ordered Ba0.25Sr0.75SiN2 (Cm) by revPBE+D3(BJ) -> hole mass (harmonic mean over directions) 0.824 m_e
Ca3SiS (P3m1), at 2 GPa by PBEsol -> volume 25.4 Å³/atom
ordered Cd0.2Zn0.8Se (I-4m2), -1% uniaxial strain along [001] by PBE -> energy relative to the unstrained cell 0.331 meV/atom, uniaxial stress, positive in tension -0.411 GPa
Pb2TiSnO6 (P4/mmm), at 3 GPa by PBE -> change in volume -1.807 %
ordered Sn0.75Si0.25O2 (R-3), +1% biaxial strain in the (0001) plane by HSE06@PBE -> calculated band gap 2.77 eV
Fe6CoNi5 (P4/mmm), +2% biaxial strain in the (001) plane by PBEsol (remark: doubtful: the average over energy may be far from the value at the Fermi level itself, and can even change the other way) -> density of states within about 0.4 eV of the Fermi level 0.887 states/eV per atom
tantala (Ta2O5) (Cmmm) by PBE (remark: without LO-TO splitting) -> top optical phonon 833 cm-1
cubic perovskite potassium bismuthate by PBEsol (remark: doubtful: it includes the strain energy of another functional's geometry) -> energy of formation -1.14 eV/atom
strontium digallide (SrGa2) (P6/mmm) by PBE -> volume 26.3 Å³/atom
GaP (R-3m), +0.75% biaxial strain in the (0001) plane by PBEsol (remark: doubtful) -> static permittivity 13.9; vs expt.: unstrained GaP (zincblende, F-43m): static permittivity = 10.75 (1.6 K, C-O pair spectrum)
B6N5Sb (Cm) by PBEsol -> volume 8.0 Å³/atom
BiVS4 (P2/m), -0.75% uniaxial strain along [010] by PBE+D3(BJ) -> longest distance from Bi to its first shell of neighbours 2.720 Å, mean transverse strain 0.177 %
Cs2PbSe3 (C2/m), at 3 GPa by PBEsol -> calculated smallest direct gap 0.304 eV
Al2B3N5 (R3m), +3% uniaxial strain along [0001], other dimensions held by LAK -> calculated band gap 3.34 eV
ordered In0.5Ga0.5AlS3 (Cm) by PBEsol -> volume 20.2 Å³/atom
ZnC2S4 (P21/c), -0.5% uniaxial strain along [001] by rev-vdW-DF2 -> volume 18.4 Å³/atom
Pb3HfNb2O9 (Cmmm) by r2SCAN -> longest distance from Nb to its first shell of neighbours 2.045 Å
ordered Mg0.25Zn0.5Hg0.25Se (Pmm2) by r2SCAN (remark: without LO-TO splitting) -> top optical phonon 309 cm-1
FeB-type hafnium monosilicide (Pnma), +1.5% biaxial strain in the (001) plane by PBEsol -> calculated band gap 0.00 eV
ordered Ge0.25Si0.75O2 (P-4), +2.4% biaxial strain in the (001) plane by HSE06@PBE -> calculated band gap 7.03 eV
HfTi2O6 (P-3m1) by LDA -> hole mass (harmonic mean over directions) 0.646 m_e
LiAgCO3 (P1), P1 order with 67% unlike pairs by PBEsol+D3 (remark: doubtful: it relaxed to a cell whose proportions differ from the given one's by over 8%) -> energy relative to the P21 order with 67% unlike pairs 23.97 meV/atom
ordered Ba0.5Ca0.5HfO3 (P4/mmm) by SevenNet-l3i5 (machine-learned potential) -> lowest optical phonon at the zone centre (negative if imaginary) -122.9 cm⁻¹
orthorhombic SrCuO2 by PBE -> volume 15.1 Å³/atom